Simulation summary

tetragonal TiMoWO9 (space group #99) by DFT (PBEsol) → magnetic moment 0.16 Bohr magnetons per atom
trigonal Al3Ga3P2As4 (space group #156) by r2SCAN meta-GGA → direction-averaged hole mass mh (harmonic mean) 0.247 mₑ
tetragonal LiO2Br (space group #138) by SevenNet-l3i5+D3(BJ) (machine-learned potential) → incompressibility 39 GPa
trigonal UBi2O6 (space group #164) by MACE-MPA-0 (machine-learned potential) → V/N 14.3 Å^3/atom
Hf3Si3N8 (space group R3), +1.5% biaxial strain in the (0001) plane by DFT (PBEsol) → direction-averaged hole mass mh (harmonic mean) 1.807 mₑ, strain energy Es 4.710 meV atom⁻¹, mean in-plane stress (negative in compression) 4.347 GPa
hexagonal RbCoO2 (space group #194) by r2SCAN meta-GGA → formation energy -1.29 eV/atom
tetragonal Ca5Tl4Sn (space group #123) by HSE06 hybrid DFT → calculated electronic band gap 0.00 eV
tetragonal FeIr2Al3 (space group #123) by AM05 (remark: doubtful: the average over energy may be far from the value at the Fermi level itself, and can even change the other way) → DOS within ~0.2 eV of EF 0.524 states/eV per atom
rhombohedral Cd5Pb2Se7 (space group #160) by PET-MAD-S 1.6 (machine-learned potential) → V/N 31.5 Å^3/atom
cubic Ir5NiSe8 (space group #216) by r2SCAN meta-GGA → calculated electronic band gap 0.00 eV
HfZr3Ni2Ge2Si2 (space group Cm), -1.5% biaxial strain in the (010) plane by DFT (PBEsol) → strain energy Es 5.853 meV atom⁻¹, mean in-plane stress (negative in compression) -4.061 GPa
monoclinic Sc3Ru2Zn4 (space group #12) by r2SCAN meta-GGA → avg. 1NN shell distance (Sc site) 2.933 Å